Calculated properties

At the PET-OMAD-S (machine-learned potential) level, Ca2RhSi in Amm2 shows a lowest optical-branch frequency at the BZ center (negative for an imaginary mode) of 111.9 cm-1.
According to SevenNet-0 (machine-learned potential), BaSrSnO4 in Cmcm has a lowest optical-branch frequency at the BZ center (negative for an imaginary mode) of -76.14 cm-1.
At the r2SCAN level, Sc4In3N7 in R3m (-1.5% uniaxial strain along [0001]) shows a lowest optical-branch frequency at the BZ center (negative for an imaginary mode) of 69.91 cm-1, a mean high-frequency relative permittivity of 8.516 and an orientationally averaged refractive index in the long-wavelength limit of 2.918.
At the HSE06 level, A15 V3Ir in Pm-3n (+3% [001] uniaxial strain) shows a lowest optical-branch frequency at the BZ center (negative for an imaginary mode) of 141.3 cm-1.
According to r2SCAN, CaYPt2 in P4/mmm (+0.75% uniaxial strain along [001]) has a lowest optical-branch frequency at the BZ center (negative for an imaginary mode) of 70.72 cm-1.
At the PBEsol level, ScInSe2 in P63/mmc (+2% biaxial strain in the (0001) plane, other dimensions held) shows a lowest optical-branch frequency at the BZ center (negative for an imaginary mode) of 38.58 cm-1.
According to HISS+SOC, Rb2Li4PSb in Pmm2 (on the lattice of Cs2Li4PSb) has a lowest optical-branch frequency at the BZ center (negative for an imaginary mode) of 31.56 cm-1.
At the PBEsol level, AgF in P63/mmc (-2.4% biaxial strain in the (0001) plane) shows a lowest optical-branch frequency at the BZ center (negative for an imaginary mode) of 48.83 cm-1.
At the PET-MAD-S 1.6 (machine-learned potential) level, Zr6Ti4AgAu in I4/mmm shows a lowest optical-branch frequency at the BZ center (negative for an imaginary mode) of 67.21 cm-1.
According to EAM (force field), Ti2CoAl3 in R-3m (P = 2 GPa) (remark: doubtful: it relaxed to a cell whose proportions differ from the given one's by over 8%) has a lowest optical-branch frequency at the BZ center (negative for an imaginary mode) of -40.35 cm-1.
At the PET-OMAD-S (machine-learned potential) level, ordered Mg0.75Zn0.25S0.25Te0.75 in R3m shows a lowest optical-branch frequency at the BZ center (negative for an imaginary mode) of 52.10 cm-1.
At the PET-MAD-S 1.6 (machine-learned potential) level, SrMg2Bi2 in P-3m1 shows a lowest optical-branch frequency at the BZ center (negative for an imaginary mode) of 56.30 cm-1.
According to PBEsol, InAl4N5 in R-3m (+0.8% biaxial strain in the (0001) plane) has a lowest optical-branch frequency at the BZ center (negative for an imaginary mode) of 117.4 cm-1, an isotropic average of the lattice thermal conductivity tensor at room temperature of 14.56 W/(m K), a basal-plane (⊥ c) lattice thermal conductivity at room temperature of 17.00 W/(m K), a phonon thermal conductivity along the c-axis at room temperature of 9.662 W/(m K) and an average κ_L at room temperature (isotopically pure) of 14.57 W/(m K).
According to PET-OMat-S (machine-learned potential), epsilon-tantalum mononitride in P-62m ((0001) plane strained biaxially by -1.6%) has a lowest optical-branch frequency at the BZ center (negative for an imaginary mode) of 159.1 cm-1.
At the PBEsol level, CaCdO2 in P3121 shows a lowest optical-branch frequency at the BZ center (negative for an imaginary mode) of 46.62 cm-1, a mean high-frequency relative permittivity of 4.423, an orientationally averaged refractive index in the long-wavelength limit of 2.103 and a birefringence n_∥ − n_⊥ relative to the optic axis of 0.007.
According to LDA, Ag2CdGeS4 in I-42m has a lowest optical-branch frequency at the BZ center (negative for an imaginary mode) of 36.07 cm-1.
At the PBEsol level, Ba2RuRhSn2 in P-4m2 shows a lowest optical-branch frequency at the BZ center (negative for an imaginary mode) of 64.95 cm-1.
At the PBEsol level, Zn6TiO8 in Fm-3m (+0.75% [111] uniaxial strain) shows a lowest optical-branch frequency at the BZ center (negative for an imaginary mode) of 56.23 cm-1, a mean high-frequency relative permittivity of 5.352, an orientationally averaged refractive index in the long-wavelength limit of 2.313 and a birefringence n_∥ − n_⊥ relative to the optic axis of 0.008.
At the r²SCAN+rVV10 level, trigonal Ge2Bi2Te5 shows a lowest optical-branch frequency at the BZ center (negative for an imaginary mode) of -51.26 cm-1.
According to r2SCAN, YAgSeS in P3m1 ((0001) plane strained biaxially by -1%) has a lowest optical-branch frequency at the BZ center (negative for an imaginary mode) of 11.85 cm-1, a mean high-frequency relative permittivity of 6.656, an orientationally averaged refractive index in the long-wavelength limit of 2.580 and a birefringence n_∥ − n_⊥ relative to the optic axis of 0.016.
At the PBEsol level, PdNi2Al in P4/mmm (-1.5% uniaxial deformation along [001], cell otherwise fixed) shows a lowest optical-branch frequency at the BZ center (negative for an imaginary mode) of 158.8 cm-1.
At the PBEsol level, LaRuCoB2 in I-4m2 shows a lowest optical-branch frequency at the BZ center (negative for an imaginary mode) of 104.8 cm-1, an e-ph resistivity at room temperature (I ∥ ab) of 24.28 μΩ-cm, a phonon resistivity ρ_ph parallel to c at room temperature of 27.08 μΩ-cm, an electron-phonon coupling parameter of 0.205 and a conduction-electron mean free path at room temperature of 11.35 nm.
According to r2SCAN, lithium peroxide (LiO) in P-6m2 has a lowest optical-branch frequency at the BZ center (negative for an imaginary mode) of 251.6 cm-1.
According to PBEsol, Zr2Pt2PbSi in R3m has a lowest optical-branch frequency at the BZ center (negative for an imaginary mode) of 75.46 cm-1.
According to r2SCAN, Cd6TiO8 in Fm-3m has a lowest optical-branch frequency at the BZ center (negative for an imaginary mode) of 59.09 cm-1 and a birefringence n_∥ − n_⊥ relative to the optic axis of 0.000.
At the r2SCAN level, Y6Ge3Se2S in C2/m ((001) plane strained biaxially by +0.75%) shows a lowest optical-branch frequency at the BZ center (negative for an imaginary mode) of 105.6 cm-1.
According to r2SCAN, BaCdAsH in P4/nmm (with the lattice vectors of BaMgAsH) has a lowest optical-branch frequency at the BZ center (negative for an imaginary mode) of 61.13 cm-1.
According to WC, Pd2AgZn in Fm-3m (at 16 GPa) has a lowest optical-branch frequency at the BZ center (negative for an imaginary mode) of 170.6 cm-1.
According to HSE06+D3, BFCl2 in Cmcm (at 3 GPa) has a lowest optical-branch frequency at the BZ center (negative for an imaginary mode) of 50.20 cm-1.
At the r2SCAN level, Ga7N3Sb4 in R3 shows a lowest optical-branch frequency at the BZ center (negative for an imaginary mode) of 72.04 cm-1.
According to PBEsol, Li2GeI4 in C2/m has a lowest optical-branch frequency at the BZ center (negative for an imaginary mode) of 37.75 cm-1, a mean high-frequency relative permittivity of 6.353 and an orientationally averaged refractive index in the long-wavelength limit of 2.520.
At the r2SCAN level, ordered Hg0.25Zn0.75S0.5Se0.5 in Pm shows a lowest optical-branch frequency at the BZ center (negative for an imaginary mode) of 29.91 cm-1.